DFT results

Q: What does PBE give for GaInN2 (space group P3m1)?
A: The lattice parameter along the a axis is 3.398 Å and the lattice constant c is 16.69 Å.

Task: estimate the MACE-MPA-0+D3(BJ) (machine-learned potential) result for a (0 0 1) slab of HfOS (space group P213) (slab thickness = 8.4 Å).
Answer: surface formation energy 1.80 J m⁻²

Q: What does PBEsol give for a (0 0 1) slab of NbNiO4 (space group P2/c) (slab thickness = 7.5 Å)?
A: The VBM depth below vacuum is 6.98 eV.

Q: What does r2SCAN0 give for neutral Li at an interstitial site (Li_i) in beta-Si3N4 (simulation box of 28 atoms) (remark: doubtful)?
A: The total spin magnetic moment of the cell is 0.500 μB and the maximum spin magnetic moment on a single atom is 0.013 μB.